First-principles data

When Ti3TaGe2C2 (space group P3m1) is calculated with DFT-r2SCAN, the shear modulus is 107 GPa and the Young's modulus is 268 GPa.
We ran DFT-r2SCAN on Hf3Ir2In3 (space group P-62m) and found that its bulk modulus is 144 GPa.